Simulation summary

| formula | case | functional | remark | result |
|---|---|---|---|---|
| clean copper (111) surface | reaction MoO2Cl2 → MoO2Cl* + Cl* at a full inhibitor layer of acetylacetone (enol) (bound by Hacac → C5H7O2* + ½ H2; 2.7 per nm²), less one molecule per cell,, 1.48 nm² cell, gas at 10 Pa | transition-state theory on r2SCAN+rVV10 | not checked against measurements; from a constrained structure, not a true saddle; the inhibitors move aside, over an unknown barrier; the product can fall back, so it assumes a further step that takes 1 s; with estimated vibrations | log10 of the net turnover frequency in s⁻¹ at 250 °C, neglecting competing reactions 3.6; log10 of the net turnover frequency in s⁻¹ at 400 °C, neglecting competing reactions 3.0; log10 of the net turnover frequency in s⁻¹ at 550 °C, neglecting competing reactions 0.9 |
| Cu2O(100) with 5.6 bridging OH per nm² (a model of copper's native oxide) | reaction C4H10O3P* + H2O → BuPO3H2 + OH* at a full inhibitor layer of butylphosphonic acid (bound by BuPO3H2 + OH* → PC4H10O3* + H2O; 5.6 per nm²), 1.43 nm² cell, gas at 10 Pa | transition-state theory on rev-vdW-DF2//r2SCAN+rVV10 | r2SCAN+rVV10 missed its lab check on layers' densities and losses; a higher saddle may lie on the way | log10 of the net turnover frequency in s⁻¹ at 150 °C, neglecting competing reactions -14.2; log10 of the net turnover frequency in s⁻¹ at 250 °C, neglecting competing reactions -11.3; log10 of the net turnover frequency in s⁻¹ at 350 °C, neglecting competing reactions -9.4; log10 of the net turnover frequency in s⁻¹ at 450 °C, neglecting competing reactions -7.9 |
| bare TiN(100) | reaction [C6H13S]* + Ru(EtCp)2 → EtCp* + [C6H13S]Ru(EtCp) (Ru(EtCp)2 = bis(ethylcyclopentadienyl)ruthenium) at a full inhibitor layer of hexanethiol (bound by HexSH → C6H13S* + ½ H2; 5.6 per nm²), less one molecule per cell,, 1.78 nm² cell, gas at 10 Pa | transition-state theory on optB88-vdW//r2SCAN+rVV10 | not checked against measurements; from a constrained structure, not a true saddle; the final products' energy is unknown; with estimated vibrations | log10 of the net turnover frequency in s⁻¹ at 150 °C, neglecting competing reactions -61.4; log10 of the net turnover frequency in s⁻¹ at 250 °C, neglecting competing reactions -49.9; log10 of the net turnover frequency in s⁻¹ at 350 °C, neglecting competing reactions -42.0 |
| clean molybdenum (110) surface | reaction HfCp(OMe)3 → C8H13HfO3* + H* (by C-H scission; HfCp(OMe)3 = (cyclopentadienyl)trimethoxohafnium), 1.12 nm² cell, gas at 10 Pa | transition-state theory on r2SCAN+rVV10 | this method missed its lab check on sticking probabilities | log10 of the net turnover frequency in s⁻¹ at 150 °C, neglecting competing reactions 4.1; log10 of the net turnover frequency in s⁻¹ at 250 °C, neglecting competing reactions 4.1; log10 of the net turnover frequency in s⁻¹ at 350 °C, neglecting competing reactions 4.1; log10 of the net turnover frequency in s⁻¹ at 450 °C, neglecting competing reactions 4.0 |